Simulation summary

C2/m β-Ga2O3 as a free-standing (100) film of 6 cation layers, 2×1 slab supercell, top and bottom each binding 1 H2O per 35 Å² cell, (hkl) in the 12.2 × 3.0 × 5.8 Å setting by r²SCAN+rVV10 (remark: not checked against measurements) -> diagonal component of the surface stress tensor along the 6.08 Å cell edge (tension positive) 2.27 N/m, τ⊥ (surface stress normal to the 6.08 Å cell edge, tension positive) 1.76 N/m, magnitude of the surface shear stress along the 6.08 Å cell edge 0.00 N/m
free-standing (11-20) film of 8 cation layers cut from hexagonal (P-3m1) La2O3, indexed with a = 3.9 Å, b = 3.9 Å, c = 6.1 Å, no adsorbates by r²SCAN+rVV10 (remark: not checked against measurements) -> diagonal component of the surface stress tensor along the 6.08 Å cell edge (tension positive) -0.29 N/m, τ⊥ (surface stress normal to the 6.08 Å cell edge, tension positive) 1.51 N/m, magnitude of the surface shear stress along the 6.08 Å cell edge 1.06 N/m